Simulation summary

[r2SCAN ΔSCF on r2SCAN+rVV10 geometries] amorphous SiO2 with 4.1 OH per nm², C atom (in C2H5Al; bonded to 2 H, C and Al) of the adsorbed product of the step O-H* + O-AlEt2* → (O)2AlEt* + C2H6 (earlier: AlEt3 monomer binds at O-H and loses Et as C2H6), coverage 0.69 per nm² (remark: not checked against measurements; one small patch, and a learned potential made the glass; the surface is metastable, as it has a lower form; the product may have lower forms): core-level shift (CLS) of C 1s relative to carbon bonded to 2 H, one C and one Al in the free AlEt3 molecule = 0.71 eV, initial-state part of the C 1s shift (relative to C bonded to 2 H, C and Al in gaseous AlEt3) = 1.10 eV, final-state (screening) part of the C 1s shift (relative to C bonded to 2 H, C and Al in gaseous AlEt3) = -0.39 eV
[PBEsol ΔSCF on r2SCAN+rVV10 geometries] Ir(111)-(2×2) with 0.25 ML of O in fcc sites, C atom (in CF; bonded to F, and to O and Ir of the surface) of reacted CF2 (split into CF (on Ir and O) and F (on Ir)), coverage 0.98 per nm² (remark: not checked against measurements; other products may be lower): ΔEB(C 1s) relative to C bound to 2 F in CF2(g), with the adsorbate-free work function φ added to the Fermi-referenced EB = -5.15 eV
[r2SCAN ΔSCF on r2SCAN+rVV10 geometries] hydroxylated m-ZrO2(-111) slab with 4.5 bridge-bonded OH per nm² of surface, C atom (in CH3O3S; bonded to 3 H and S) of reacted MeSO3H (split into CH3O3S (on Zr) and H (on O)), coverage 0.75 per nm² (remark: not checked against measurements; other products may be lower): C 1s core-level shift (CLS) referenced to C with 3 H and one S as bonded neighbors in the free methanesulfonic acid molecule = -1.01 eV, initial-state part of the C 1s shift (relative to C bonded to 3 H and S in gaseous MeSO3H) = 0.12 eV, final-state (screening) part of the C 1s shift (relative to C bonded to 3 H and S in gaseous MeSO3H) = -1.13 eV
[HSE06 ΔSCF on r2SCAN geometries] 4H-SiC, pair made of a H interstitial and a B-on-Si substitution (H_i–B_Si), 4H polytype, charge 0, on the Si site with 4 C at 1.89 to 1.90 Å, atom: C with 1 H at 1.09 Å and 3 Si at 1.86 Å, 1.1 Å from the defect (remark: such values missed their lab check; it made C-H's shift too negative; r2SCAN's shift here is over 25% off that measured for like bonds): C 1s XPS chemical shift vs. the equivalent site in the defect-free crystal = 0.05 eV, ΔEB(C 1s) relative to the perfect-crystal C site average = 0.03 eV
[PBEsol ΔSCF on r2SCAN+rVV10 geometries] bare Ru(0001) surface, C atom (bonded to 3 H and Ga, and to Ru of the surface; one of 3 alike) of intact adsorbed GaMe3, coverage 0.99 per nm² (remark: not checked against measurements; at best metastable, as a reacted form is lower): C 1s XPS chemical shift vs. gas-phase Ga(CH3)3 (C bonded to 3 H and Ga) after adding the surface's pre-adsorption work function = -1.03 eV
[PBEsol ΔSCF on r2SCAN+rVV10 geometries] clean monoclinic HfO2(-111) surface, C atom (bonded to 3 C and Ru; one of 2 alike) of intact adsorbed Ru(EtCp)2, coverage 0.76 per nm² (remark: not checked against measurements): core-level C 1s binding-energy shift (relative to C bonded to 3 C and Ru in gaseous Ru(EtCp)2) = 0.14 eV
[r2SCAN ΔSCF on r2SCAN+rVV10 geometries] Al2O3 (amorphous, 7.2 surface OH per nm²), C atom (bonded to 2 H and 2 C; one of 2 alike) of intact adsorbed BuOH, coverage 0.90 per nm² (remark: not checked against measurements; one small patch, and a learned potential made the glass; the surface is metastable, as it has a lower form): core-level C 1s binding-energy shift (relative to C bonded to 2 H and 2 C in gaseous BuOH, 1.52 and 1.52 Å from its heavy neighbours) = -0.02 eV, initial-state part of the C 1s shift (relative to C bonded to 2 H and 2 C in gaseous BuOH, 1.52 and 1.52 Å from its heavy neighbours) = 0.86 eV, final-state (screening) part of the C 1s shift (relative to C bonded to 2 H and 2 C in gaseous BuOH, 1.52 and 1.52 Å from its heavy neighbours) = -0.88 eV
[PBEsol ΔSCF on r2SCAN+rVV10 geometries] bare W(110) surface, C atom (in CO; bonded to O, and to 4 W of the surface) of reacted CO2 (split into CO (on W) and O (on W)), coverage 0.88 per nm² (remark: not checked against measurements; other products may be lower): ΔEB(C 1s) relative to C bound to 2 O in CO2(g), with the adsorbate-free work function φ added to the Fermi-referenced EB = -7.55 eV
[r2SCAN ΔSCF on r2SCAN+rVV10 geometries] bare CoSi2(111), ending in a Si-Co-Si trilayer, C atom (bonded to 3 H and C) of intact adsorbed Pt(MeCp)Me3, coverage 0.91 per nm² (remark: not checked against measurements): core-level C 1s binding-energy shift (relative to C bonded to 3 H and C in gaseous Pt(MeCp)Me3, after adding the adsorbate-free surface's work function) = -0.28 eV, initial-state part of the C 1s shift (relative to C bonded to 3 H and C in gaseous Pt(MeCp)Me3, after adding the adsorbate-free surface's work function) = 1.31 eV, final-state (screening) part of the C 1s shift (relative to C bonded to 3 H and C in gaseous Pt(MeCp)Me3, after adding the adsorbate-free surface's work function) = -1.59 eV
[r2SCAN ΔSCF on r2SCAN+rVV10 geometries] bare, unpassivated (110) NiAl, C atom (bonded to 3 F and C) of intact adsorbed CF3COOH, coverage 1.08 per nm² (remark: not checked against measurements): C 1s core-electron binding energy shift (ΔCEBE) from C attached to 3 F and another C in an isolated CF3COOH molecule, with the adsorbate-free slab's work function added = -2.87 eV, initial-state part of the C 1s XPS chemical shift relative to carbon with 3 F and one C as bonded neighbors in CF3COOH vapor (work function of the surface before adsorption added) = -0.47 eV, C 1s binding-energy shift due to final-state screening (relative to C with bonds to 3 F and C in CF3COOH vapour, after adding the adsorbate-free surface's work function) = -2.40 eV
[r2SCAN ΔSCF on r2SCAN+rVV10 geometries] Si(100)-(2×1), with one H on each dimer atom, C atom (in C3CoNO4; bonded to O and Co; one of 3 alike) of reacted Co(CO)3(NO) (inserted into a surface Si-Si bond), coverage 0.85 per nm² (remark: not checked against measurements; other products may be lower; less sure, as electrons probably drifted into a level that the hole pulls down): BE(C 1s) − BE(C 1s of C bonded to O and Co in gaseous Co(CO)3(NO)) = -2.34 eV, final-state (screening) part of the C 1s shift (relative to C bonded to O and Co in gaseous Co(CO)3(NO)) = -2.02 eV
[r2SCAN ΔSCF on r2SCAN+rVV10 geometries] clean β-Si3N4(0001) surface, C atom (bonded to 3 H and N; one of 8 alike) of intact adsorbed Hf(NMe2)4, coverage 0.67 per nm² (remark: not checked against measurements; the surface is metastable, as it has a lower form; partly dissociated, with a bond stretched by over 18%): ΔEB(C 1s) vs. C bonded to 3 H and 1 N in Hf(NMe2)4(g) = 0.37 eV, initial-state contribution to the C 1s core-level shift relative to C bonded to 3 H and N in gas-phase Hf(NMe2)4 = 1.37 eV, final-state contribution to the C 1s binding energy shift relative to C bonded to 3 H and N in gas-phase Hf(NMe2)4 = -1.00 eV
[PBEsol ΔSCF on r2SCAN+rVV10 geometries] TiN(111), with a full layer of O in the places of the next N, and H on one O in three, C atom (in C7H18NSi, which has no bond to the surface; bonded to 3 H and Si; C-Si 1.87 Å) of reacted trimethyl(pyrrolidino)silane (turned into C7H18NSi (with H from the slab, with no bond to the surface)), coverage 1.08 per nm² (remark: not checked against measurements; an idealized termination; other products may be lower; a charge-transfer final state, so the main line may lie higher): core-level C 1s binding-energy shift (relative to C bonded to 3 H and Si in gaseous SiMe3(NC4H8), after adding the adsorbate-free surface's work function) = 0.08 eV
[PBEsol ΔSCF on r2SCAN+rVV10 geometries] Mo(110), with half a layer of O in threefold hollows (2×1), C atom (in CH3S; bonded to 3 H and S) of reacted MeSH (split into CH3S (on Mo) and H (on Mo)), coverage 0.89 per nm² (remark: not checked against measurements; other products may be lower): core-level C 1s binding-energy shift (relative to C bonded to 3 H and S in gaseous MeSH, after adding the adsorbate-free surface's work function) = -1.91 eV
[r2SCAN ΔSCF] C (Fd-3m), B on C's site next to interstitial H, charge 0, atom: C with 1 B at 1.53 Å and 3 C at 1.53 Å, 1.5 Å from the defect (remark: such values missed their lab check): C 1s core-level binding energy shift from the defect-free crystal = -0.97 eV, initial-state contribution to the C 1s core-level shift relative to the perfect crystal = -1.07 eV, final-state term of the C 1s CLS (referenced to the defect-free bulk) = 0.10 eV
[PBEsol ΔSCF on r2SCAN+rVV10 geometries] pristine C54 TiSi2(001), C atom (bonded to 3 H and N; one of 6 alike) of intact adsorbed HfCp(NMe2)3, coverage 0.64 per nm² (remark: not checked against measurements; the thin slab distorts; the surface is metastable, as it has a lower form; partly dissociated, with a bond stretched by over 18%; the hole is probably overscreened in this small cell; a charge-transfer final state, so the main line may lie higher): EB(C 1s) + Φ(adsorbate-free surface) − EB(C 1s, C bonded to 3 H and N in gas-phase HfCp(NMe2)3) = -0.88 eV
[HSE06 ΔSCF on r2SCAN+rVV10 geometries] bare, unpassivated (110) GaAs, C atom (bonded to 3 H and O) of intact adsorbed MeOH, coverage 0.74 per nm² (remark: not checked against measurements; less sure, as electrons probably drifted into a level that the hole pulls down): C 1s CLS (reference: C bonded to 3 H and O in gas-phase MeOH) = -0.51 eV
[PBEsol ΔSCF on r2SCAN+rVV10 geometries] bare Rh(111) surface, C atom (in CH3; bonded to 3 H, and to 2 Rh of the surface; one of 2 alike) of reacted SiMe3(NHSiMe3) (split into C4H13NSi2 (on Rh) and 2 × CH3 (on Rh)), coverage 1.01 per nm² (remark: not checked against measurements; other products may be lower): core-level C 1s binding-energy shift (relative to C bonded to 3 H and Si in gaseous SiMe3(NHSiMe3), after adding the adsorbate-free surface's work function) = -0.20 eV
[PBEsol ΔSCF on r2SCAN+rVV10 geometries] hydroxylated anatase TiO2(001) at a terminal OH coverage of 4.7 nm⁻², C atom (bonded to 3 H and C; 2.2 Å above the adsorbate-free surface's top heavy atom) of intact adsorbed iPrOH, coverage 0.78 per nm² (remark: not checked against measurements; the real surface's full reconstruction is left out): core-level C 1s binding-energy shift (relative to C bonded to 3 H and C in gaseous iPrOH) = -0.33 eV
[r2SCAN ΔSCF on r2SCAN+rVV10 geometries] H:Si0.5Ge0.5(100)-(2×1) with both atoms of every dimer singly H-terminated, C atom (in C2H6Al; bonded to 3 H and Al; one of 2 alike) of reacted AlMe3 (split into C2H6Al (on Ge) and CH3 (on Si)), coverage 0.82 per nm² (remark: not checked against measurements; one random arrangement of the alloy; other products may be lower): shift in C 1s binding energy from that of C bonded to 3 H and Al in gaseous trimethylaluminum (TMA) = -1.34 eV, initial-state C 1s binding-energy shift vs. C bound to 3 H and Al in gas-phase trimethylaluminum = 0.33 eV, final-state (screening) part of the C 1s shift (relative to C bonded to 3 H and Al in gaseous AlMe3) = -1.67 eV
[PBEsol ΔSCF on r2SCAN+rVV10 geometries] bare, unpassivated (110) RuAl, C atom (bonded to H and 2 C, and to Ru of the surface; one of 4 alike) of intact adsorbed HfCp(NMe2)3, coverage 1.00 per nm² (remark: not checked against measurements; partly dissociated, with a bond stretched by over 18%; at best metastable, as a reacted form is lower): core-level C 1s binding-energy shift (relative to C bonded to H, 2 C and Hf in gaseous HfCp(NMe2)3, after adding the adsorbate-free surface's work function) = -1.18 eV
[RPBE ΔSCF on r2SCAN+rVV10 geometries] NiSi(010) (clean surface, Pnma indexing, b = shortest axis), C atom (in CH2F; bonded to 2 H and F, and to Si of the surface) of reacted CH2F2 (split into CH2F (on Si) and F (on Si)), coverage 0.89 per nm² (remark: not checked against measurements; the thin slab distorts; the surface is metastable, as it has a lower form; other products may be lower): C 1s core-electron binding energy shift (ΔCEBE) from C attached to 2 H and 2 F in an isolated CH2F2 molecule after adding the work function of the surface without adsorbate = -6.14 eV
[r2SCAN ΔSCF on r2SCAN+rVV10 geometries] (0001) face of wurtzite-structure ZnO after hydroxylation, carrying 5.6 OH bridges per nm², C atom (in C2H5Zn; bonded to 3 H and C) of the adsorbed product of the step O-H* + ZnEt2 → O-ZnEt* + C2H6, coverage 0.92 per nm² (remark: not checked against measurements; the slab has an unscreened polarization field; the product may have lower forms): core-level C 1s binding-energy shift (relative to C bonded to 3 H and C in gaseous ZnEt2) = -2.16 eV, initial-state part of the C 1s shift (relative to C bonded to 3 H and C in gaseous ZnEt2) = -0.86 eV, final-state (screening) part of the C 1s shift (relative to C bonded to 3 H and C in gaseous ZnEt2) = -1.30 eV
[PBEsol ΔSCF on r2SCAN+rVV10 geometries] bare Cu(100) surface, C atom (bonded to H and 2 C, and to Cu of the surface; one of 3 alike) of intact adsorbed pyridine, coverage 0.99 per nm² (remark: not checked against measurements): core-level C 1s binding-energy shift (relative to C bonded to H and 2 C in gaseous pyridine, 1.39 and 1.39 Å from its heavy neighbours, after adding the adsorbate-free surface's work function) = -2.02 eV